{"compound": "alpha-As2Te3", "space_group": "C2/m", "system": "Be on As's site, on the 4i site with 6 Te neighbours at a mean 2.87 Å", "method": "r2SCAN+rVV10", "remark": "this charge state isn't settled", "shortest Be–Te bond length, q = -1 [Å]": 2.43, "off-centre displacement of the Be atom at charge -1 [Å]": 0.80}